r²SCAN+D3(BJ) predicts that a neutral Ga vacancy (site 4 of 4) in Ga4Al4TeSe7 (P3m1) (48-atom cell) has a mean outward relaxation of the nearest neighbours around the defect of -0.337 Å and a largest host-atom relaxation distance of 1.508 Å.
DFT-r2SCAN gives a neutral Rh-site vacancy in a sheet of RhGaSe₃ (calculated in a cell of 20 atoms) (remark: doubtful: the cell, or its vacuum, may be too small for this result) a mean outward relaxation of the nearest neighbours around the defect of 0.144 Å and a largest host-atom relaxation distance of 0.707 Å.